First-principles data

Task: estimate the HSE06 result for the (110) surface plane of Cs2AgGaCl6 [Fm-3m] (10.8 Å slab).
Answer: electron affinity 4.26 eV

Q: What does PBEsol give for Ni substituting for Co in Ru5Co [P-3m1] (25% Ni)?
A: The mean density of states in a window of roughly ±0.4 eV centred on EF is 0.933 states/eV per atom, the spin polarization P close to the Fermi level is -2.12 % and the largest on-site spin moment is 1.191 Bohr magnetons.

Q: What does r2SCAN give for substitutional cobalt on the nickel site (5-fold site) in Sr2CuNi3Sb4 [C222] (site fraction 1/9)?
A: The mean density of states in a window of roughly ±0.4 eV centred on EF is 0.504 states/eV per atom.

Task: estimate the HSE12 result for a sheet of TiSnSe4 [C2/m] (2 layers).
Answer: work function φ 6.17 eV